With ωB97X-D3(BJ), we obtain for the product complex of the gas-phase protolysis Ir(acac)(CO)2 + N2H4 → Ir(NH2NH)(CO)2 + Hacac (singlet; Hacac: acetylacetone (enol), acac: acetylacetonate) a distance between the Ir and O atoms whose bond is broken in the reaction of 3.75 Å, a Mayer bond order of the Ir–O bond broken in the reaction of 0.00, a distance between the H and N atoms whose bond is broken in the reaction of 4.18 Å, a Mayer bond order of the H–N bond broken in the reaction of 0.00, a r(Ir–N) for the bond made in the reaction of 2.03 Å and an iridium-nitrogen bond order from Mayer analysis for the bond that the reaction forms of 1.29.

With PBE0-D3(BJ), we obtain for gaseous Ir(acac)(cod) (acac: acetylacetonate, cod: 1,5-cyclooctadiene) an Ir-O coordination bond length, from central Ir to ligand O of 2.039 Å, a shortest center-to-ligand Ir-C bond length of 2.080 Å, a max. Ir-C bond length in the coordination sphere of the central Ir of 2.093 Å, an IAO charge on the central Ir of 0.73 e and a Bader atomic charge at the Ir centre of 0.78 e.

Calculations on gaseous Ir(acac)(CO)2⁻ (doublet, anion of: (acetylacetonato)dicarbonyliridium) with ωB97X-D3(BJ) yield an iridium–oxygen distance (centre to ligand) of 2.019 Å, an iridium–carbon distance (centre to ligand) of 1.835 Å, a C-Ir-C bond angle of 91 °, a smallest ∠(C–Ir–O) of 89 °, a θ_max(C–Ir–O) of 180 ° and an O-Ir-O bond angle of 90 °.

Calculations on the gas-phase protolysis Ir(EtCp)(cod) + HCOOH → Ir(HCOO)(cod) + EtCpH (EtCpH: 1-ethylcyclopentadiene, cod: 1,5-cyclooctadiene) with ωB97X-D3(BJ) yield a r_Ir–O (new bond in product 1) of 2.15 Å, a MBO(Ir–O) for the new bond in the first product of 0.79, an Ir Hirshfeld charge (first product) of 0.23 e, a H-C bond length in the second product (bond formed by the reaction) of 1.11 Å and a Mayer bond order of the new H-C bond in the second product of 0.92.

With ωB97X-D3(BJ), we obtain for gaseous Ir(thd)⁺ (doublet, cation of: (2,2,6,6-tetramethyl-3,5-heptanedionato)iridium) an iridium–oxygen distance (centre to ligand) of 1.910 Å and an O-Ir-O bond angle of 100 °.

Calculations on gaseous Ir(acac)(CO)2 (acac: acetylacetonato) with PBE0-D3(BJ) yield a central-atom-to-ligand Ir-O distance of 2.024 Å, a central-atom-to-ligand Ir-C distance of 1.832 Å, an intrinsic atomic orbital charge on the central Ir of 0.55 e and an atoms-in-molecules (AIM) charge of the central Ir atom of 0.84 e.

Calculations on the product complex of the gas-phase ligand exchange Ir(acac)(cod) + Si2H6 → IrH(cod) + CH3C(O)CHC(CH3)OSiH2SiH3 (singlet; acac: acetylacetonate, cod: 1,5-cyclooctadiene) with ωB97X-D3(BJ) yield a distance between the Ir and O atoms whose bond is broken in the reaction of 2.09 Å, a Mayer bond order of the Ir–O bond broken in the reaction of 0.38, a distance between the Si and H atoms whose bond is broken in the reaction of 2.59 Å, a Mayer bond order of the Si–H bond broken in the reaction of 0.07, a r(Ir–H) for the bond made in the reaction of 1.64 Å and an iridium-hydrogen bond order from Mayer analysis for the bond that the reaction forms of 0.74.

With ωB97X-D3(BJ), we obtain for the transition state of the gas-phase ligand exchange Ir(acac)(cod) + BH3 → IrH(cod) + BH2OC(CH3)(CHC(CH3)(O)) (singlet path, step 2 of 2; acac: acetylacetonate, cod: 1,5-cyclooctadiene) a distance between the Ir and O atoms whose bond is broken in the reaction of 2.05 Å, a Mayer bond order of the Ir–O bond broken in the reaction of 0.40, a distance between the B and H atoms whose bond is broken in the reaction of 1.98 Å, a Mayer bond order of the B–H bond broken in the reaction of 0.16, a r(Ir–H) for the bond made in the reaction of 1.60 Å and an iridium-hydrogen bond order from Mayer analysis for the bond that the reaction forms of 0.80.

Calculations on an intermediate of the gas-phase ligand exchange Ir(acac)(cod) + BH3 → IrH(cod) + BH2OC(CH3)(CHC(CH3)(O)) (singlet, with both the old and the new bonds; acac: acetylacetonate, cod: 1,5-cyclooctadiene) with ωB97X-D3(BJ) yield a distance between the Ir and O atoms whose bond is broken in the reaction of 2.09 Å, a Mayer bond order of the Ir–O bond broken in the reaction of 0.32, a distance between the B and H atoms whose bond is broken in the reaction of 1.30 Å, a Mayer bond order of the B–H bond broken in the reaction of 0.71, a r(Ir–H) for the bond made in the reaction of 1.86 Å and an iridium-hydrogen bond order from Mayer analysis for the bond that the reaction forms of 0.27.

With ωB97X-D3(BJ), we obtain for gaseous Ir(hfac)(C2H4)2⁺ (doublet, cation of: bis(ethylene)(hexafluoroacetylacetonato)iridium) an iridium–oxygen distance (centre to ligand) of 2.018 Å, an iridium–carbon distance (centre to ligand) of 2.157 Å, a C2H4-Ir-C2H4 angle of 98 degrees, a smallest C2H4-Ir-O angle of 86 degrees, a largest C2H4-Ir-O angle of 176 degrees and an O-Ir-O bond angle of 90 °.

Calculations on gaseous Ir(hfac)⁻ (doublet, anion of: (hexafluoroacetylacetonato)iridium) with ωB97X-D3(BJ) yield an iridium–oxygen distance (centre to ligand) of 1.990 Å and an O-Ir-O bond angle of 109 °.

With ωB97X-D3(BJ), we obtain for the gas-phase ligand exchange Ir(acac)(CO)2 + SiH3N(CH3)2 → Ir(N(CH3)2)(CO)2 + SiH3OC(CH3)(CHC(CH3)(O)) (acac: acetylacetonate) a R_Ir–O (reacting bond in reactant 1) of 2.04 Å, a first-reactant Mayer bond order for the Ir–O bond that undergoes reaction of 0.94, an Ir partial charge in the first reactant (Hirshfeld scheme) of 0.09 e, a length of the reacting Si–N bond in the second reactant of 1.72 Å, a MBO of the reacting Si–N bond in reactant 2 of 1.11 and a Hirshfeld partial charge on the Si atom of the second reactant of 0.34 e.

With ωB97X-D3(BJ), we obtain for the gas-phase protolysis IrCp(CO)2 + CH3OH → Ir(CH3O)(CO)2 + CpH a r_Ir–O (new bond in product 1) of 1.88 Å, a MBO(Ir–O) for the new bond in the first product of 0.92, an Ir Hirshfeld charge (first product) of 0.15 e, a H-C bond length in the second product (bond formed by the reaction) of 1.11 Å and a Mayer bond order of the new H-C bond in the second product of 0.92.

With ωB97X-D3(BJ), we obtain for an intermediate of the gas-phase silylation Ir(acac)(CO)2 + SiHCl3 → Ir(SiCl3)(CO)2 + Hacac (singlet, whose only reacting bonds are the old Ir-O and the new Ir-Si; Hacac: acetylacetone (enol), acac: acetylacetonate) a distance between the Ir and O atoms whose bond is broken in the reaction of 2.06 Å, a Mayer bond order of the Ir–O bond broken in the reaction of 0.78, a distance between the H and Si atoms whose bond is broken in the reaction of 2.65 Å, a Mayer bond order of the H–Si bond broken in the reaction of 0.07, a r(Ir–Si) for the bond made in the reaction of 2.31 Å and an iridium-silicon bond order from Mayer analysis for the bond that the reaction forms of 0.95.

With ωB97X-D3(BJ), we obtain for gaseous IrO2 (name: iridium dioxide) an iridium–oxygen distance (centre to ligand) of 1.681 Å and an O-Ir-O bond angle of 167 °.

With ωB97X-D3(BJ), we obtain for the transition state of the gas-phase protolysis Ir(acac)(cod) + N2H4 → Ir(NH2NH)(cod) + Hacac (singlet path; Hacac: acetylacetone (enol), acac: acetylacetonate, cod: 1,5-cyclooctadiene) a r(Ir–O) for the bond being broken of 2.10 Å, a Mayer bond order of the breaking Ir–O bond of 0.33, a r(H–N) for the bond being broken of 2.37 Å, a Mayer bond order of the breaking H–N bond of 0.06, a forming Ir–N bond length of 1.96 Å and a Mayer bond order between the bond-forming Ir and N atoms of 0.90.

With ωB97X-D3(BJ), we obtain for an intermediate of the gas-phase ligand exchange Ir(acac)(CO)2 + SiH2I2 → IrI(CO)2 + SiH2IOC(CH3)(CHC(CH3)(O)) (singlet, with both the old and the new bonds; acac: acetylacetonate) a distance between the Ir and O atoms whose bond is broken in the reaction of 2.10 Å, a Mayer bond order of the Ir–O bond broken in the reaction of 0.35, a distance between the Si and I atoms whose bond is broken in the reaction of 2.55 Å, a Mayer bond order of the Si–I bond broken in the reaction of 0.86, a r(Ir–I) for the bond made in the reaction of 2.67 Å and an iridium-iodine bond order from Mayer analysis for the bond that the reaction forms of 0.52.

With PBE0-D3(BJ), we obtain for gaseous Ir(dmae)3 (dmae: 2-dimethylaminoethoxo) a central-atom-to-ligand Ir-O distance of 1.996 Å, a central-atom-to-ligand Ir-N distance of 2.218 Å, an intrinsic atomic orbital charge on the central Ir of 1.02 e and an atoms-in-molecules (AIM) charge of the central Ir atom of 1.30 e.

Calculations on gaseous IrOCl⁻ (doublet, anion of: chlorooxoiridium) with ωB97X-D3(BJ) (remark: a ground state's spin is unsure) yield a d(Ir–O) of 1.709 Å, a d(Ir–Cl) of 2.267 Å and an angle subtended at Ir by Cl and O of 157 °.

With ωB97X-D3(BJ), we obtain for the product complex of the gas-phase ligand exchange Ir(acac)(CO)2 + AlI3 → IrI(CO)2 + Al(acac)I2 (singlet; acac: acetylacetonate) a distance between the Ir and O atoms whose bond is broken in the reaction of 3.57 Å, a Mayer bond order of the Ir–O bond broken in the reaction of 0.00, a distance between the Al and I atoms whose bond is broken in the reaction of 4.53 Å, a Mayer bond order of the Al–I bond broken in the reaction of 0.00, a r(Ir–I) for the bond made in the reaction of 2.62 Å and an iridium-iodine bond order from Mayer analysis for the bond that the reaction forms of 0.75.

Calculations on the gas-phase protolysis Ir(acac)(CO)2 + CH3OH → Ir(CH3O)(CO)2 + Hacac (Hacac: acetylacetone (enol), acac: acetylacetonate) with ωB97X-D3(BJ) yield a r_Ir–O (new bond in product 1) of 1.88 Å, a MBO(Ir–O) for the new bond in the first product of 0.92, an Ir Hirshfeld charge (first product) of 0.15 e, a H-O bond length in the second product (bond formed by the reaction) of 1.01 Å and a Mayer bond order of the new H-O bond in the second product of 0.86.

Calculations on the reactant complex of the gas-phase ligand exchange Ir(acac)(cod) + BH3 → IrH(cod) + BH2OC(CH3)(CHC(CH3)(O)) (singlet; acac: acetylacetonate, cod: 1,5-cyclooctadiene) with ωB97X-D3(BJ) yield a distance between the Ir and O atoms whose bond is broken in the reaction of 2.12 Å, a Mayer bond order of the Ir–O bond broken in the reaction of 0.65, a distance between the B and H atoms whose bond is broken in the reaction of 1.26 Å, a Mayer bond order of the B–H bond broken in the reaction of 0.76, a r(Ir–H) for the bond made in the reaction of 1.94 Å and an iridium-hydrogen bond order from Mayer analysis for the bond that the reaction forms of 0.18.

Calculations on gaseous Ir(O)H2 (name: dihydridooxoiridium) with ωB97X-D3(BJ) yield a d(Ir–O) of 1.681 Å, an iridium–hydrogen distance (centre to ligand) of 1.574 Å, a H-Ir-H bond angle of 104 ° and an angle subtended at Ir by H and O of 115 °.

With ωB97X-D3(BJ), we obtain for the transition state of the gas-phase ligand exchange Ir(acac)(CO)2 + Al(CH3)2Cl → IrCl(CO)2 + Al(acac)(CH3)2 (singlet path, step 1 of 2; acac: acetylacetonate) a distance between the Ir and O atoms whose bond is broken in the reaction of 2.08 Å, a Mayer bond order of the Ir–O bond broken in the reaction of 0.49, a distance between the Al and Cl atoms whose bond is broken in the reaction of 2.23 Å, a Mayer bond order of the Al–Cl bond broken in the reaction of 0.78, a r(Ir–Cl) for the bond made in the reaction of 2.64 Å and an iridium-chlorine bond order from Mayer analysis for the bond that the reaction forms of 0.31.

With ωB97X-D3(BJ), we obtain for gaseous Ir(dmae)⁺ (doublet, cation of: (2-dimethylaminoethoxo)iridium) a d(Ir–O) of 1.832 Å, a d(Ir–N) of 2.017 Å and an angle subtended at Ir by N and O of 88 °.

Calculations on gaseous IrOI2⁺ (singlet, cation of: diiodooxoiridium) with ωB97X-D3(BJ) (remark: a ground state's spin is unsure) yield a d(Ir–O) of 1.628 Å, an iridium–iodine distance (centre to ligand) of 2.433 Å, an I-Ir-I bond angle of 110 ° and an angle subtended at Ir by I and O of 125 °.

With ωB97X-D3(BJ), we obtain for the transition state of the gas-phase ligand exchange Ir(acac)(CO)2 + AlCl3 → IrCl(CO)2 + Al(acac)Cl2 (singlet path, step 1 of 2; acac: acetylacetonate) a distance between the Ir and O atoms whose bond is broken in the reaction of 2.08 Å, a Mayer bond order of the Ir–O bond broken in the reaction of 0.45, a distance between the Al and Cl atoms whose bond is broken in the reaction of 2.17 Å, a Mayer bond order of the Al–Cl bond broken in the reaction of 0.91, a r(Ir–Cl) for the bond made in the reaction of 2.65 Å and an iridium-chlorine bond order from Mayer analysis for the bond that the reaction forms of 0.29.

With ωB97X-D3(BJ), we obtain for gaseous IrOBr2⁺ (singlet, cation of: dibromooxoiridium) a d(Ir–O) of 1.617 Å, an iridium–bromine distance (centre to ligand) of 2.264 Å, a Br-Ir-Br bond angle of 109 ° and an angle subtended at Ir by Br and O of 125 °.

With PBE0-D3(BJ), we obtain for gaseous Ir(dmap)3 (dmap: 1-dimethylamino-2-propoxo) a central-atom-to-ligand Ir-O distance of 1.994 Å, a central-atom-to-ligand Ir-N distance of 2.215 Å, an intrinsic atomic orbital charge on the central Ir of 1.03 e and an atoms-in-molecules (AIM) charge of the central Ir atom of 1.30 e.

Calculations on the gas-phase ligand exchange Ir(acac)(cod) + Si2H6 → IrH(cod) + CH3C(O)CHC(CH3)OSiH2SiH3 (acac: acetylacetonate, cod: 1,5-cyclooctadiene) with ωB97X-D3(BJ) yield a R_Ir–O (reacting bond in reactant 1) of 2.06 Å, a first-reactant Mayer bond order for the Ir–O bond that undergoes reaction of 0.87, an Ir partial charge in the first reactant (Hirshfeld scheme) of 0.20 e, a length of the reacting Si–H bond in the second reactant of 1.49 Å, a MBO of the reacting Si–H bond in reactant 2 of 0.95 and a Si Hirshfeld charge (reaction site, second reactant) of 0.2 e.

With ωB97X-D3(BJ), we obtain for gaseous IrO2Cl2⁺ (singlet, cation of: dichlorodioxoiridium) an iridium–oxygen distance (centre to ligand) of 1.658 Å, an iridium–chlorine distance (centre to ligand) of 2.184 Å, a Cl-Ir-Cl bond angle of 89 °, an angle subtended at Ir by Cl and O of 108 ° and an O-Ir-O bond angle of 129 °.

Calculations on the product complex of the gas-phase protolysis Ir(acac)(cod) + HCl → Ir(cod)Cl + Hacac (singlet; Hacac: acetylacetone (enol), acac: acetylacetonate, cod: 1,5-cyclooctadiene) with ωB97X-D3(BJ) yield a distance between the Ir and O atoms whose bond is broken in the reaction of 2.14 Å, a Mayer bond order of the Ir–O bond broken in the reaction of 0.25, a distance between the H and Cl atoms whose bond is broken in the reaction of 4.16 Å, a Mayer bond order of the H–Cl bond broken in the reaction of 0.00, a r(Ir–Cl) for the bond made in the reaction of 2.34 Å and an iridium-chlorine bond order from Mayer analysis for the bond that the reaction forms of 0.74.